Crystal	Symmetry	Case	Method	Remark	Result
Co1 Mg2 Sn1	P6₃/mmc	-2% uniaxial strain along [11-20]	DFT-HSE06	-	volume 17.8 Å^3/atom
Ge1 Rh1 Zr4	I422	-	DFT (LDA)	-	volume 18.7 Å^3/atom
B2 N1 P1	P4̄m2	+1.2% biaxial strain in the (110) plane	DFT (LDA)	-	strain-induced change in total energy 4.150 meV/atom; average in-plane stress (tensile positive) 6.538 GPa
Al2 Ga2 N1 P2 Sb1	Pmm2	-	DFT-r2SCAN	-	N(E) within ~0.2 eV of EF 0.073 states/eV per atom
Cd4 S3 Te1	Cm	-	vdW-DF-cx	-	computed band-gap energy 0.46 eV
Cu1 Ir2 Pt1	P4/mmm	-	DFT-PBEsol	doubtful	N(E) within ~0.2 eV of EF 1.201 states/eV per atom; ⟨vF⟩ 3.574 10⁵ m/s
Cu1 Hf4 Ni1	P4/mmm	-	DFT-PBEsol	-	bulk modulus B0 137 GPa
Al4 As1 P2 Sb1	P4̄m2	-	DFT-HSE06	-	computed direct band gap 1.546 eV
Al3 Bi3 Cd2 Te3 Zn1	Cm	-	DFT-HSE06	-	hole effective mass (harmonic mean over directions) 0.095 mₑ; enthalpy of mixing ΔH_mix from the R3m end members CdAlBiTe and ZnAlBiTe -0.805 meV/atom
As1 Ge1 Mg1 P1	I2₁2₁2₁	-	PBEsol+D3(BJ)	-	hole effective mass (harmonic mean over directions) 0.218 mₑ; shear modulus (VRH average) 26.53 GPa; Young's modulus (Voigt–Reuss–Hill average) 70.28 GPa; maximum zone-centre vibrational frequency of the computational cell 381.2 cm^-1; VRH Poisson's ratio 0.324; isotropic aggregate VP 5.240 km s⁻¹
Nb2 Sn1	Cmmm	-	SevenNet-0 (machine-learned potential)	-	volume 19.5 Å^3/atom
TaVSn2	I4mm	-	DFT-PBEsol	-	N(E) within ~0.4 eV of EF 0.794 states/eV per atom; maximum zone-centre vibrational frequency of the computational cell 265.6 cm^-1; enthalpy of mixing ΔH_mix from the I4/mmm end members VSn and TaSn 16.69 meV/atom
Cs1 K1 Li2 Te2	P4mm	-	rSCAN	-	computed band-gap energy 2.60 eV
Cu2InN	R-3m	-	DFT-PBEsol	-	bulk modulus B0 105 GPa
C1 Ge2 Pb1 Si2	P3m1	-	DFT-PBEsol	-	N(E) within ~0.2 eV of EF 0.060 states/eV per atom; shear modulus (VRH average) 51.58 GPa; Young's modulus (Voigt–Reuss–Hill average) 127.4 GPa; elastic stiffness constant C11 159.4 GPa; elastic stiffness constant C12 47.94 GPa; elastic stiffness constant C13 32.30 GPa
TaFeIrAl	F-43m	-	revTPSS	-	net magnetization 0.25 μ_B/atom